Simulation summary

Q: What does r2SCAN ΔSCF give for the phosphorus-titanium pair (PC–TiSi) in 4H-SiC (No. 186) (4H polytype, charge +1, on the C site with 4 Si at 1.89 Å and the Si site with 4 C at 1.88 to 1.89 Å, atom: C with 3 Si at 1.85 to 1.88 Å and 1 Ti at 1.98 Å, 2.0 Å from the defect) (remark: such values missed their lab check)?
A: The C 1s XPS chemical shift vs. the equivalent site in the defect-free crystal is -0.17 eV, the C 1s core-level shift with respect to the site-averaged pristine bulk value is -0.19 eV, the initial-state contribution to the C 1s core-level shift relative to the same site in the perfect crystal is 0.05 eV and the screening contribution to the C 1s binding-energy shift with respect to the corresponding site in the pristine crystal is -0.22 eV.

Task: estimate the PBEsol on HSE06 geometries result for the gold-bismuth pair (AuSi–BiSi) in diamond cubic Si (charge +1, spin 3/2, about C3v symmetry, nucleus: Si with 4 Si at 2.34 to 2.36 Å, 6.4 Å from the atom with the most spin, mean of 3 alike) (remark: the ground state is unsure; not a gapped ground state in this method).
Answer: ∫(ρ↑ − ρ↓) dV over the atom's Voronoi cell 0.027 electrons

Task: estimate the PBE0-D3(BJ) on r2SCAN+rVV10 geometries result for the reaction Si-C + CH3OH → Si-OCH3 + H-C of one molecule with one Si-C bond in SiCO glass without hydrogen (carbon content 9 at.%, represented by Si₄₂C₁₀O₆₄) (at one 1.92 Å bond picked as typical, with the attacked Si bonded to 2 O and 2 C, and the leaving C to 4 Si at angles of 100°, 110° and 113° to the bond) (remark: the glass is a bond-switching model).
Answer: calculated HOMO–LUMO gap at Γ of the initial molecule-free cell 6.71 eV, calculated zone-center band gap of the supercell with the intact molecule next to the reaction site 5.94 eV, calculated Eg(Γ) at the transition state 6.27 eV and calculated product-state energy gap of the cell at the Gamma point 6.65 eV

Task: estimate the HSE06 hybrid DFT result for an interstitial tantalum atom (Taᵢ) in zincblende GaAs (No. 216) (charge +1, spin 1, about C3v symmetry, nucleus: As with 4 Ga at 2.47 to 2.55 Å and 1 Ta at 2.83 Å, 2.83 Å from the atom with the most spin, mean of 3 alike).
Answer: CQ(⁷⁵As) 17.8 MHz, ηQ 0.39, ∫(ρ↑ − ρ↓) dV over the atom's Voronoi cell 0.094 electrons, p-orbital spin population in the atom's PAW sphere 0.035 electrons and d-projected spin magnetization within the atom's PAW sphere 0.002 electrons

Q: What does ωB97X-D3(BJ) give for gaseous Ti(NH2)3F?
A: The μ is 2.22 D.

Q: What does PW6B95-D3(BJ)//ωB97X-D3(BJ) give for the gas-phase protolysis Ru(CH2CHCH2)2(cod) + CH3OH → Ru(CH2CHCH2)(CH3O)(cod) + CH3CHCH2 (cod: 1,5-cyclooctadiene) (remark: the same calculation in ωB97M-V missed its lab check on activation energies)?
A: The 298 K activation enthalpy for the singlet channel measured from the separated-reactant asymptote is 84.4 kJ mol⁻¹.

Task: estimate the r2SCAN meta-GGA result for the Co-decorated coherent Ir(111)/Ru(0001) interface (one solute atom per 0.77 nm², matched at 1:1 surface cells, rotated by 0°, Ru strained by 0.5% and 0.5%) (remark: not checked against measurements; an idealized interface, with no sites tried inside the Ru; the conductor would break within itself first).
Answer: free-surface segregation energy of a solute from a substitutional site in bulk Ir to the Ir fracture surface (negative if bound) -0.30 eV

Task: estimate the HSE06 hybrid DFT result for the fluorine-zirconium pair (FO–ZrLa) in hexagonal La₂O₃ (charge -1, spin 1/2, on the O site with 6 La at a mean 2.73 Å, about C1 symmetry, nucleus: La with 7 O at 2.31 to 2.74 Å, 3.85 Å from the atom with the most spin) (remark: the cell is far too small for this state; the isotropic part lacks core polarization).
Answer: smallest-magnitude principal value of the ¹³⁹La hyperfine tensor 22.0 MHz, principal ¹³⁹La hyperfine coupling of second-largest magnitude 23.0 MHz and largest-magnitude principal value of the HFC tensor A(¹³⁹La) 23.3 MHz

Task: estimate the RPBE on rescaled rev-vdW-DF2 geometries result for Zr in place of one Nb atom 3.3 Å below the Si-terminated NbSi2(10-12) surface (remark: the same calculation in rev-vdW-DF2 missed its lab check on pure metals).
Answer: substitution energy E_sub (Zr on the Nb site, elemental solid reference states) 0.07 eV and energy of the impurity at this site relative to the same kind of site 4.1 Å deep (negative means more stable here) -0.16 eV

Task: estimate the HSE06 on r2SCAN geometries result for an H atom (neighbours In at 1.74 Å (which has 4 O); nearest O at 2.39 and 2.64 Å) at an O vacancy holding two H (charge 0; as two H on metals; the missing O was bonded to 4 In; nearest metals In at 2.2 Å, In at 2.3 Å, In at 2.4 Å, In at 2.8 Å and Zn at 3.0 Å) in amorphous In-Ga-Zn-O (In:Ga:Zn = 2:1:3) (remark: such values missed their lab check, which had only other elements; a learned potential made the glass).
Answer: ²H NMR quadrupolar coupling parameter C_Q 0.057 MHz and asymmetry parameter η of the electric field gradient tensor 0.02

Q: What does ωB97M-V//ωB97X-D3(BJ) give for the ligand-exchange reaction (COD)Pt(CH₃)₂ + BCl₃ → (COD)Pt(CH₃)Cl + BCl₂CH₃ in the gas phase (cod: 1,5-cyclooctadiene) (remark: not checked against measurements)?
A: The enthalpy change of the reaction at 298 K is -62.2 kJ mol⁻¹, the ΔGr at 1 bar and 100 °C is -68.8 kJ mol⁻¹, the ΔGr at 1 bar and 200 °C is -70.0 kJ mol⁻¹, the ΔGr at 1 bar and 300 °C is -71.0 kJ mol⁻¹ and the ΔGr at 1 bar and 400 °C is -71.9 kJ mol⁻¹.

Task: estimate the PBE0-D3(BJ)/SMD//B3LYP-D4 result for aqueous Si-H bond oxidation with AcOOH as the oxidant in the SiH(GeH₃)₂-H cluster used to model SiGe (3 further explicit waters, etchant at 1 mol/L, one-step oxidation) (remark: this method missed its lab check; another saddle is lower in this method).
Answer: common logarithm of the transition-state theory (TST) rate per bond per second in 1 molar etchant at 25 °C -8.4

Task: estimate the ωB97X-D3(BJ) result for the RhF₆ + CH₃CH₂OH → Rh(CH₃CH₂O)F₅ + HF protolysis transition state in the gas phase (quartet path).
Answer: interatomic distance R(Rh-F) of the cleaving bond 2.68 angstrom, breaking-bond Rh-F MBO 0.16, interatomic distance R(H-O) of the cleaving bond 1.78 angstrom, breaking-bond H-O MBO 0.04, Rh-O distance (forming bond) 2.78 angstrom and forming-bond Rh-O Mayer BO 0.13

Q: What does r2SCAN meta-GGA give for cubic GaP (No. 216) (in shear on (111) along [1-10], other stresses relaxed)?
A: The Cauchy shear stress at 1.4% shear strain is 0.67 GPa, the Cauchy shear stress at 3.5% shear strain is 1.67 GPa, the Cauchy shear stress at 7% shear strain is 3.28 GPa, the Cauchy shear stress at 10.5% shear strain is 4.77 GPa, the Cauchy shear stress at 14% shear strain is 6.10 GPa and the Cauchy shear stress at 17.5% shear strain is 7.27 GPa.

Task: estimate the RPBE result for Au impurity at the Σ9 (221)[11̄0] symmetric tilt grain boundary in body-centered cubic Mo (one solute atom per 0.89 nm²) (remark: the same calculation in r2SCAN missed its lab check).
Answer: min E_seg vs. substitutional solute in bulk Mo (E_seg < 0: segregation favored) -1.38 eV

Q: What does DFT (PBEsol) give for the band of the C-C stretch of CH bonded to two C and two Ru (mixed with the Ru-C stretch of C bonded to two C and four Ru; bend of CH bonded to two C and two Ru; the lower in wavenumber of 2 such; one mode per cell) at the reacting site after the step RuCp2 → C10H9Ru* + H* (RuCp2 dissociates at a C-H bond of a ring) on clean Ru(0001) surface (1.0 nm² cell) (remark: the product may have lower forms)?
A: The mean length of the bonds involved in the stretch is 1.508 angstrom.

Task: estimate the r2SCAN on HSE06 geometries result for gold replacing titanium (AuTi) in tetragonal TiSrO₃ (No. 140) (charge -2, spin 1/2, about C1 symmetry) (remark: this charge is never the stable one; some of the distortion may be the host's own).
Answer: summed spin population Σρ(Au) 0.52 electrons, summed spin population Σρ(O) 0.38 electrons, summed spin population Σρ(Sr) -0.01 electrons and summed spin population Σρ(Ti) 0.12 electrons

Task: estimate the r2SCAN meta-GGA result for Fe on Al's site in Ga3AlP4 (P-43m) (an ordered alloy).
Answer: dNN(Fe–P) at q = 0 2.34 angstrom, off-center displacement of Fe (charge state 0) 0.00 angstrom, dNN(Fe–P) at q = -1 2.32 angstrom, off-center displacement of Fe (charge state -1) 0.00 angstrom, dNN(Fe–P) at q = -2 2.27 angstrom and off-center displacement of Fe (charge state -2) 0.01 angstrom

Q: What does r2SCAN meta-GGA give for a Zn atom (bonded to 3 O; to 4 O without the defect; 1.60 Å from the defect) at an O vacancy (charge 0; the missing O was bonded to 1 Ga and 2 Zn; nearest metals Zn at 1.6 Å, Ga at 1.6 Å, Zn at 2.1 Å, Zn at 3.3 Å and Ga at 3.3 Å) in amorphous In-Ga-Zn-O (In:Ga:Zn = 1:1:2) (remark: such values missed their lab check; a learned potential made the glass; includes a lasting rearrangement of the glass; the sign means little, as η is near 1)?
A: The ⁶⁷Zn quadrupolar coupling constant C_Q is 11.0 MHz and the asymmetry parameter η of the electric field gradient tensor is 0.98.

Task: estimate the r2SCAN meta-GGA result for an In atom (bonded to 3 O and 1 H; to 5 O without the defect; 1.85 Å from the defect) at an O vacancy holding one H (charge -1; as H on metal; the missing O was bonded to 1 In and 2 Ga; nearest metals Ga at 1.7 Å, In at 2.0 Å, Ga at 3.0 Å, Ga at 3.5 Å and Ga at 3.5 Å) in amorphous indium-gallium oxide (1:1 In:Ga) (remark: not checked against measurements; a learned potential made the glass; it may ionize in a larger cell; metals trap two of the electrons, and in HSE06 such forms are almost never as stable as charge +1; includes a lasting rearrangement of the glass; without the cell's charged background, about 0.2 eV higher per unit of positive charge; with the core hole its sign may differ).
Answer: initial-state indium 1s core-electron binding energy minus its mean value in the film without defects 0.89 eV and In 1s binding energy shift in the initial-state approximation, relative to the same atom without the defect 0.70 eV

Q: What does PBEsol on HSE06 geometries give for Ge on Zr's site next to La on Zr's site in monoclinic ZrO2 (P21/c) (charge 0, spin 1/2, about C1 symmetry, nucleus: O with 1 Ge at 1.87 Å, 1 O at 2.15 Å, 1 Zr at 2.17 Å and 1 La at 2.52 Å, 2.15 Å from the atom with the most spin) (remark: a lower, rearranged state exists)?
A: The ¹⁷O Fermi contact term is -41.1 MHz, the ¹⁷O anisotropic HFCC A_aniso (A∥ = A_iso + 2A_aniso) is -61.0 MHz, the eQV_zz/h at the ¹⁷O nucleus is 6.67 MHz and the ∫(ρ↑ − ρ↓) dV over the atom's Voronoi cell is 0.390 electrons.

Q: What does r2SCAN+rVV10//rev-vdW-DF2 give for the reaction Ru(Me-amd)2(CO)2* → Ru(Me-amd)(CO)2* + Me-amd* on Al/Ru-terminated RuAl(110) (Me-amd: N,N'-dimethylacetamidinate) (remark: this method puts whole depositions too far uphill; the slab's lower magnetic state isn't used)?
A: The ΔE_rxn (species adsorbed separately) is -0.56 eV.

Task: estimate the HSE06 ΔSCF on r2SCAN+rVV10 geometries result for an O atom (in C2H7O3Ti; bonded to C and Ti) of the adsorbed product of the step O-Ti(OMe)3* + H2O → O-Ti(OH)(OMe)2* + MeOH (earlier: Ti(OMe)4 monomer binds at O-H and loses OMe as MeOH) on (001)-oriented anatase TiO₂ after surface hydroxylation (4.7 × 10¹⁴ terminal OH groups/cm²) (coverage 0.78 per nm²) (remark: its lab check passed, but had no case like this; the real surface's full reconstruction is left out; the product may have lower forms).
Answer: binding energy Eb of the oxygen 1s level with respect to the vacuum level of the surface without adsorbates (calibrated to one measured line) 536.82 eV and oxygen 1s core-electron binding energy shift (ΔCEBE) from the same level in the substrate 1.06 eV

Q: What does transition-state theory on HSE06-D3(BJ)//r2SCAN+rVV10 give for the etch step (*Ge)(*GeH)2GeH + HF(g) + H2O(g) → (*GeH)2GeHF + *GeH + H2O(g) (HF breaking the Ge-Ge back bond, with H2O as the proton's relay) on H-terminated Ge(110) (one H per surface Ge atom) (1.36 nm² cell) (remark: r2SCAN+rVV10 missed its lab check on barriers; this method's largest rise lies between other states)?
A: The log base 10 of the per-second reaction rate constant of the adsorbed species at 25 °C is -19.6, the log base 10 of the per-second reaction rate constant of the adsorbed species at 250 °C is -6.9 and the log base 10 of the per-second reaction rate constant of the adsorbed species at 600 °C is -0.4.

Q: What does HSE06 ΔSCF on r2SCAN geometries give for an In atom (with a share of the trapped electrons; neighbours O at 2.15, 2.19, 2.22 and 2.33 Å; nearest metal Ga at 2.68 Å; 4.92 Å from the defect) at an O vacancy holding one H (charge -1; as H on metal; the missing O was bonded to 1 In, 2 Ga and 1 Zn; nearest metals Zn at 1.9 Å, Ga at 1.9 Å, In at 2.5 Å, Ga at 2.9 Å and Ga at 3.1 Å) in amorphous InGaZnO4 (remark: not checked against measurements; a learned potential made the glass; it may ionize in a larger cell; metals trap two of the electrons, and in HSE06 such forms are almost never as stable as charge +1; includes a lasting rearrangement of the glass; without the cell's charged background, about 0.2 eV higher per unit of positive charge)?
A: The XPS chemical shift ΔEb of the In 3d level relative to its mean in the defect-free film is -0.54 eV.

Q: What does r2SCAN meta-GGA give for a Ga atom (bonded to 4 O; to 5 O without the defect; 2.31 Å from the defect) at an O vacancy (charge +2; the missing O was bonded to 3 Ga and 1 Zn; nearest metals Ga at 2.1 Å, Ga at 2.3 Å, Ga at 2.3 Å, Zn at 2.4 Å and Ga at 3.0 Å) in amorphous In-Ga-Zn-O (In:Ga:Zn = 1:3:2) (remark: not checked against measurements; a learned potential made the glass; without the cell's charged background, about 0.2 eV higher per unit of positive charge; with the core hole its sign may differ)?
A: The initial-state gallium 1s core-electron binding energy minus its mean value in the film without defects is 0.43 eV and the Ga 1s binding energy shift in the initial-state approximation, relative to the same atom without the defect is 0.43 eV.

Q: What does r2SCAN+rVV10 give for monoclinic (P21/c) ZrO2 with Y on 3.12% of the cation sites, Gd on 3.12% of the cation sites and compensating vacancies on 1.56% of the O sites (stress-free, one quasi-random Zr30YGdO63 cell) (remark: not checked against measurements)?
A: The K_VRH is 178 GPa and the shear modulus (Voigt–Reuss–Hill average) is 87 GPa.

Q: What does r2SCAN-D4/SMD//B3LYP-D4 give for the reaction H₂O₂ + Hf(OH)₃(NHHf(OH)₃) → Hf(OH)₃(OOH) + Hf(OH)₃(NH₂) in aqueous solution (undissociated molecules at 1 mol/L in pure water, no explicit solvent) (remark: checked against only a few measurements)?
A: The ΔG of reaction (25 °C) is -69.7 kJ mol⁻¹.

Q: What does rev-vdW-DF2 give for Cp adsorbates on Ni₂Al₃(101̄1) with Al termination (1.93 nm² cell) (remark: not checked against measurements; at best metastable in rev-vdW-DF2; a forced packing, past saturation)?
A: The mean reaction energy per adsorbate for forming the adlayer from CH₄(g) and H₂(g), at 6.2 nm⁻² is 6.25 eV.

Task: estimate the r2SCAN+rVV10 result for the band of the Hf-O stretch of OH bonded to Hf (mixed with the bend of OH bonded to Hf and Si; the 2nd highest in wavenumber of 3 such; one mode per cell) at the reacting site after the step O-Hf(C5H5)(OH)2* + H2O → O-Hf(OH)3* + CpH (earlier: HfCp(NMe2)3 binds at O-H and loses NMe2 as HNMe2, then H2O replaces the grafted group's NMe2 with OH, releasing HNMe2 (twice)) on α-cristobalite SiO2(101) with 4.9 single silanols per nm² (1.6 nm² cell) (remark: the product may have lower forms; less sure, as it couples to atoms that were held).
Answer: share of the assigned vibration in the band 63 %

Q: What does G0W0@ωB97X-D3(BJ)//ωB97X-D3(BJ) give for gaseous WOCl2 (name: dichlorooxotungsten) (remark: not checked against measurements; a ground state's spin is unsure)?
A: The IE of occupied level 1, numbered from the top with degenerate levels merged is 8.9 eV, the IE of occupied level 2, numbered from the top with degenerate levels merged is 10.0 eV, the IE of occupied level 3, numbered from the top with degenerate levels merged is 12.3 eV, the IE of occupied level 4, numbered from the top with degenerate levels merged is 12.5 eV, the IE of occupied level 5, numbered from the top with degenerate levels merged is 12.6 eV and the IE of occupied level 6, numbered from the top with degenerate levels merged is 12.7 eV.

Task: estimate the ωB97X-D3(BJ) result for the homogeneous gas-phase protolytic reaction between SiCl(CH₃)₃ and HI producing SiClI(CH₃)₂ and CH₄.
Answer: distance between the newly bonded Si and I atoms in the first product 2.43 angstrom, Mayer bond index for the Si-I bond formed in the first product 1.13, Si Hirshfeld charge (first product) 0.34 e, d(H–C) of the new bond in the second product 1.10 angstrom and Mayer bond order (MBO) of the newly formed H–C bond in the second product 1.00